Computed values

| Compound | Symmetry | Case | Functional | Remark | Result |
|---|---|---|---|---|---|
| cubic B6Y | Pm-3m | erbium incorporated on the yttrium sublattice (ErY), on 1 of 4 sublattice sites | DFT-PBEsol | - | unit cell dimension a 4.079 Å; average of the 24 shortest interatomic distances from the doping site 2.996 Å; change in average atomic volume 0.243 % |
| monoclinic F8MgY2 (001) | C2/m | thickness t = 8.6 Å | SevenNet-0 (machine-learned potential) | - | surface energy γ 0.61 J/m^2 |
| orthorhombic CoNbTa | Fmmm | - | DFT-r2SCAN | - | average volume per atom 15.4 Å³ per atom |
| M'-O4TaY | P2/c | iridium incorporated on the tantalum sublattice (IrTa), on 1 of 4 sublattice sites | r2SCAN+D3(BJ)-ATM | - | energy of substitution 9.46 eV |
| tetragonal Co3Cu3Ni (100) | I4mm | thickness t = 3.7 Å | DFT-r2SCAN | - | total magnetic moment per atom 0.96 μB per atom |
| hexagonal BaGa6Ni4 | P-6m2 | neutral nickel vacancy (VNi) (8-fold site), 33-atom cell, chemical potentials of the pure elements | r2SCAN+rVV10 | - | formation energy 1.09 eV |
| monoclinic AgAuCaGeS2Se2 | C2 | - | DFT-HSE06 | doubtful: the cell and its end members may not have kept one structure | energy relative to the composition-weighted average of CaAu2GeS2Se2 and CaAg2GeS2Se2 in their C2 forms 3.950 meV/atom |
| tetragonal Fe2Hf3Ni | P4/mmm | cobalt incorporated on the nickel sublattice (CoNi), on 1 of 4 sublattice sites | DFT-r2SCAN | - | energy of substitution 0.22 eV |
| rhombohedral Ca4NiO6 | R-3c | scandium incorporated on the calcium sublattice (ScCa) (8-fold site), doped with 12.5% scandium | r2SCAN+rVV10 | - | net magnetic moment of the simulation cell (spin only) 1 μ_B; highest spin magnetic moment among all atomic sites 0.832 μ_B |
| SrCa8Bi6 | R-3 | (10-11) surface, 14.8 Å film | PBEsol+D3(BJ) | - | EA 2.91 eV |
| orthorhombic Br4FeLi2 | Cmmm | indium incorporated on the iron sublattice (InFe), on 1 of 4 sublattice sites | DFT-HSE06 | doubtful | calculated largest energy gap near the Fermi level 2.253 eV |
| S6Se2Sn3Ta | - | neutral sulfur vacancy (VS) (site 3 of 6) in a sheet, 36-atom cell, chemical potentials of the pure elements | DFT-PBEsol | - | formation energy 1.71 eV |
| tetragonal LaPd4Sn2 (101) | I4/mcm | thickness t = 11.7 Å | DFT-HSE06 | doubtful: it includes the strain energy of another functional's geometry | surface energy γ 1.18 J/m^2 |
| rhombohedral Al4LaPd2Rh | R-3m | neutral palladium on the rhodium site (PdRh), 32-atom simulation cell | DFT-r2SCAN | - | average displacement of first-nearest-neighbor atoms away from the defect site 0.025 Å; largest displacement of a host atom 0.029 Å |
| Sc4InAl | P-6m2 | (11-20) surface, 7.4 Å film | DFT-r2SCAN | - | D(E) averaged from about 0.2 eV below to about 0.2 eV above E_F 1.193 states/eV per atom |
| orthorhombic CoCr3 (001) | Cmcm | thickness t = 8.0 Å | BEEF-vdW | doubtful | calculated band-gap energy 0.00 eV |